DFT results

r2SCAN+D4 predicts that pilsenite (Bi4Te3) (R-3m) has an energy of formation of -0.2 eV/atom.